When the (011) surface of LaYO3 [Ibca] is calculated with r²SCAN, the surface energy is 1.07 J/m².
We ran r²SCAN on tetragonal Zr₁₃Ni₂₆Si₂₆C [I4/m] (spin-restricted) and found that its density is 6.43 g/cm³, its cohesive energy is 5.70 eV/atom and its states at Fermi level is 0.489 per eV per atom.
We ran r²SCAN on tetragonal Nb₅Cu (102) [P4/mmm] and found that its surface energy is 2.39 J/m².
We ran r²SCAN+rVV10 on monoclinic AuI₃ [P2₁/c] and found that its formation energy is -0.05 eV per atom.